DFT results

anatase-type SnO2 in I4_1/amd by SevenNet-l3i5 (machine-learned potential) → structural energy difference relative to the Cc form -291.5 meV per atom
Mg3Zn2O5 in R-3m, -0.8% (0001) biaxial strain by PET-OMAD-S (machine-learned potential) → orientation-averaged phonon thermal conductivity at room temperature 9.663 W m⁻¹ K⁻¹, basal-plane (⊥ c) lattice thermal conductivity at room temperature 11.20 W m⁻¹ K⁻¹, lattice thermal conductivity in the c direction at room temperature 6.586 W m⁻¹ K⁻¹, average lattice thermal conductivity of the isotopically pure crystal at room temperature 9.929 W m⁻¹ K⁻¹